Calculated properties

At the PET-OMat-S (machine-learned potential) level, monoclinic Tl$_2$CaMn$_2$Te$_4$ in C2/m shows a min. optical phonon freq. at Γ (imag. as negative) of 20.01 1/cm.

At the MACE-MPA-0 (machine-learned potential) level, TiMnFe2 in P4/mmm shows a min. optical phonon freq. at Γ (imag. as negative) of 155.6 1/cm.